Calculated properties

| compound | symmetry | case | functional | remark | result |
|---|---|---|---|---|---|
| CsGdCdSe3 | Cmcm | - | DFT-r2SCAN | - | heat of formation -1.60 eV per atom |
| InMnGaCl6 | P312, no. 149 | spin-unpolarized | mBEEF | - | ΔE vs. FM start 2927 meV per Mn atom |
| Ag2MgSnSe2Te2 | C2 | - | DFT-r2SCAN | - | mean atomic volume 30.3 A^3/atom |
| Rb2AuNiF6 | Fm-3m, no. 225 | - | WC | - | electronic density of states near the Fermi level (within about 0.2 eV) 0.129 states/eV per atom; spin polarisation in the vicinity of the Fermi level 99.46 %; maximum site-projected spin moment 1.151 Bohr magnetons |
| Ta2NiAs | P21/m, no. 11 | - | MACE-MPA-0 (machine-learned potential) | - | lowest optical phonon frequency at Γ (imaginary shown as negative) 71.69 cm-1 |
| Ga2AlSb2P | Imm2 | - | DFT-PBEsol | doubtful | orientationally averaged electronic relative permittivity ε_r,∞ 14.11; static refractive index n(0) averaged over directions 3.757 |
| C2H5Cl | P21/c, no. 14 | 3 GPa | r2SCAN+D3(BJ) | without LO-TO splitting | highest optical phonon frequency at Γ 3203 cm-1 |
| Nb2Ga | I4/mmm, no. 139 | - | PET-OMAD-S (machine-learned potential) | - | mean atomic volume 16.8 A^3/atom |
| Hf2InN | P63/mmc, no. 194 | - | mBEEF | - | electronic density of states near the Fermi level (within about 0.2 eV) 0.343 states/eV per atom |
| PdCrSe4 | P2/m | spins ferromagnetic | DFT (LDA) | - | electronic density of states near the Fermi level (within about 0.4 eV) 0.489 states/eV per atom; spin polarisation in the vicinity of the Fermi level 33.68 %; maximum site-projected spin moment 2.573 Bohr magnetons |
| BaSrSc2F10 | C2, no. 5 | - | DFT-HSE06 | - | heat of formation -4.14 eV per atom |
| Ta2VPd9 | P4/mmm, no. 123 | - | MVS | - | computed band gap 0.00 eV |